DFT results

According to r²SCAN+D3(BJ), the (110) surface of Au2AgZn (P4/mmm) (8.5 Å film) has a surface energy σ of 1.34 J/m². According to r2SCAN, InAuPdY (110) (F$\bar{4}$3m) (thickness t = 9.6 Å) has a surface energy σ of 1.05 J/m².